monoclinic KLiMoO4 (potassium lithium molybdate) in Cc, No. 9 by r2SCAN -> principal EFG component Vzz at the K site 1.19 ×10²¹ V/m², EFG asymmetry (K) 0.26, magnitude of CQ(K) 1.73 MHz, highest ν_NQR(K) 0.877 MHz, principal EFG component Vzz at the Li site -0.06 ×10²¹ V/m², EFG asymmetry (Li) 0.18
cubic Mn3Cr2Si3O12 in Ia-3d, No. 230 by r2SCAN+U -> principal EFG component Vzz at the Mn site -3.42 ×10²¹ V/m², EFG asymmetry (Mn) 0.09, magnitude of CQ(Mn) 27.3 MHz, highest ν_NQR(Mn) 8.17 MHz, principal EFG component Vzz at the Cr site 0.40 ×10²¹ V/m², EFG asymmetry (Cr) 0.00
tetragonal La2InGa2 in P4/mbm, No. 127 by r2SCAN -> principal EFG component Vzz at the La site 6.53 ×10²¹ V/m², EFG asymmetry (La) 0.69, magnitude of CQ(La) 32.6 MHz, highest ν_NQR(La) 6.62 MHz, principal EFG component Vzz at the In site -6.17 ×10²¹ V/m², EFG asymmetry (In) 0.00
Y2FeNi3P4 in P-4m2 by r2SCAN -> principal EFG component Vzz at the Y site 0.61 ×10²¹ V/m², EFG asymmetry (Y) 0.37, principal EFG component Vzz at the Fe site 0.23 ×10²¹ V/m², EFG asymmetry (Fe) 0.62
tetragonal MnPd2Ag in P4/mmm, No. 123 by r2SCAN -> principal EFG component Vzz at the Mn site -0.83 ×10²¹ V/m², EFG asymmetry (Mn) 0.00, magnitude of CQ(Mn) 6.62 MHz, highest ν_NQR(Mn) 1.99 MHz, principal EFG component Vzz at the Pd site 3.43 ×10²¹ V/m², EFG asymmetry (Pd) 0.00
orthorhombic MgPd3Au2 in Cmmm, No. 65 by r2SCAN -> principal EFG component Vzz at the Mg site 0.19 ×10²¹ V/m², EFG asymmetry (Mg) 0.40, magnitude of CQ(Mg) 0.917 MHz, highest ν_NQR(Mg) 0.267 MHz
tetragonal La2CoAgIn in P4/mmm, No. 123 by r2SCAN -> principal EFG component Vzz at the La site 8.62 ×10²¹ V/m², EFG asymmetry (La) 0.98, magnitude of CQ(La) 42.9 MHz, highest ν_NQR(La) 8.24 MHz, principal EFG component Vzz at the Co site -12.8 ×10²¹ V/m², EFG asymmetry (Co) 0.00
triclinic C15H13Br2MnN3 in P-1, No. 2 by r2SCAN+rVV10 -> principal EFG component Vzz at the Mn site 1.56 ×10²¹ V/m², EFG asymmetry (Mn) 0.70, magnitude of CQ(Mn) 12.4 MHz, highest ν_NQR(Mn) 3.46 MHz
triclinic C2H18F6N8O2Si in P-1, No. 2 by r2SCAN+rVV10 -> principal EFG component Vzz at the Si site 0.35 ×10²¹ V/m², EFG asymmetry (Si) 0.16, principal EFG component Vzz at the C site 2.63 ×10²¹ V/m², EFG asymmetry (C) 0.10, principal EFG component Vzz at the O site -13.9 ×10²¹ V/m², EFG asymmetry (O) 0.82
orthorhombic Bi2TiO5 in Cmcm, No. 63 by r2SCAN -> principal EFG component Vzz at the Bi site -19.6 ×10²¹ V/m², EFG asymmetry (Bi) 0.56, magnitude of CQ(Bi) 200 MHz, highest ν_NQR(Bi) 32.5 MHz, principal EFG component Vzz at the Ti site -2.99 ×10²¹ V/m², EFG asymmetry (Ti) 0.01
tetragonal CaY4Pd15 in P4/mmm, No. 123 by r2SCAN -> principal EFG component Vzz at the Ca site 0.05 ×10²¹ V/m², EFG asymmetry (Ca) 0.00, magnitude of CQ(Ca) 0.052 MHz, highest ν_NQR(Ca) 0.011 MHz
monoclinic BaZn2(PO4)2 in P2_1/c, No. 14 by r2SCAN -> principal EFG component Vzz at the Ba site -7.09 ×10²¹ V/m², EFG asymmetry (Ba) 0.97, magnitude of CQ(Ba) 40.5 MHz, highest ν_NQR(Ba) 23.2 MHz
tetragonal Ni4Rh4Cu in I4/mmm, No. 139 by r2SCAN -> principal EFG component Vzz at the Ni site -0.87 ×10²¹ V/m², EFG asymmetry (Ni) 0.98, magnitude of CQ(Ni) 3.43 MHz, highest ν_NQR(Ni) 1.97 MHz, principal EFG component Vzz at the Rh site 1.46 ×10²¹ V/m², EFG asymmetry (Rh) 0.21
orthorhombic SrZn5 in Pnma, No. 62 by r2SCAN -> principal EFG component Vzz at the Sr site 3.56 ×10²¹ V/m², EFG asymmetry (Sr) 0.20, magnitude of CQ(Sr) 26.2 MHz, highest ν_NQR(Sr) 4.36 MHz
rhombohedral KTl2BiI6 in R3, No. 146 by r2SCAN+rVV10 -> principal EFG component Vzz at the K site 0.72 ×10²¹ V/m², EFG asymmetry (K) 0.00, magnitude of CQ(K) 1.05 MHz, highest ν_NQR(K) 0.525 MHz, principal EFG component Vzz at the Bi site -0.68 ×10²¹ V/m², EFG asymmetry (Bi) 0.00
Cs3Sn2I2Cl5 in I4/mmm by r2SCAN+rVV10 -> principal EFG component Vzz at the Sn site -3.49 ×10²¹ V/m², EFG asymmetry (Sn) 0.00, principal EFG component Vzz at the I site 17.3 ×10²¹ V/m², EFG asymmetry (I) 0.00, magnitude of CQ(I) 288 MHz, highest ν_NQR(I) 86.5 MHz